DFT results

| Compound | Space group | Case | Theory | Vibration angle of the defect's F atom with respect to the c-axis [°] |
|---|---|---|---|---|
| wurtzite GaN | P63mc | O on N's site next to interstitial F, charge 0, Cs symmetry, local vibrational mode: the 5th highest of 5, shared by the defect's O and F, in a phonon gap | r2SCAN | 31 |